First-principles data

Within a learned potential, harmonic, on a structure that the potential relaxed and DFT didn't, Hf₂Sb₃Te (Cm) is found to have a MLIP-predicted lowest ω_opt(Γ) (< 0 if imaginary) of 84 cm⁻¹, an ω_max(Γ) (MLIP, no LO-TO splitting) of 186 cm⁻¹, a lowest phonon frequency at cell-doubling wavevectors from a machine-learning potential (negative if imaginary) of 45 cm⁻¹, a MLIP minimum phonon frequency ω_min (negative if imaginary, otherwise 0) of 0 cm⁻¹, a maximum phonon frequency (machine-learning potential) of 187 cm⁻¹ and an average phonon frequency from a machine-learning interatomic potential of 124 cm⁻¹.

Zr₂TlC MAX phase was studied in a learned potential, harmonic, on a structure that the potential relaxed and DFT didn't, where its MLIP-predicted lowest ω_opt(Γ) (< 0 if imaginary) equals 50 cm⁻¹, its ω_max(Γ) (MLIP, no LO-TO splitting) equals 593 cm⁻¹, its lowest phonon frequency at cell-doubling wavevectors from a machine-learning potential (negative if imaginary) equals 31 cm⁻¹, its MLIP minimum phonon frequency ω_min (negative if imaginary, otherwise 0) equals 0 cm⁻¹, its maximum phonon frequency (machine-learning potential) equals 600 cm⁻¹ and its average phonon frequency from a machine-learning interatomic potential equals 258 cm⁻¹.

CsHg₂I₅ (P2₁/m) was studied in a learned potential, harmonic, on a structure that the potential relaxed and DFT didn't, where its MLIP-predicted lowest ω_opt(Γ) (< 0 if imaginary) equals -11 cm⁻¹, its ω_max(Γ) (MLIP, no LO-TO splitting) equals 210 cm⁻¹, its lowest phonon frequency at cell-doubling wavevectors from a machine-learning potential (negative if imaginary) equals -12 cm⁻¹, its MLIP minimum phonon frequency ω_min (negative if imaginary, otherwise 0) equals -12 cm⁻¹ and its maximum phonon frequency (machine-learning potential) equals 216 cm⁻¹.

Within a learned potential, harmonic, on a structure that the potential relaxed and DFT didn't, Er3Fe4Ge4 (Immm) is found to have a MLIP-predicted lowest ω_opt(Γ) (< 0 if imaginary) of -34 cm⁻¹, an ω_max(Γ) (MLIP, no LO-TO splitting) of 274 cm⁻¹, a lowest phonon frequency at cell-doubling wavevectors from a machine-learning potential (negative if imaginary) of -54 cm⁻¹, a MLIP minimum phonon frequency ω_min (negative if imaginary, otherwise 0) of -54 cm⁻¹ and a maximum phonon frequency (machine-learning potential) of 290 cm⁻¹.